MgCu2GeTe4 in I-42m, at 300 K by r2SCAN+rVV10 -> force from third-order IFCs as % of that from second-order IFCs at classical thermal displacements 21, 4ph percentage of the scattering rate of heat-carrying modes 18, percent of lattice heat conduction due to interband phonon tunneling 1